First-principles data

At the r²SCAN-L level, ordered ZnSe<sub>0.4</sub>Te<sub>0.6</sub> (R3m) (remark: doubtful: it includes the strain energy of another functional's geometry) shows an E<sub>f</sub> of -0.6 eV per atom.
According to LDA, GeSi3 (Cmme) (remark: doubtful: the gap is so narrow that the bands may be crossed or inverted) has a computed E<sub>g</sub> of 0.0 eV.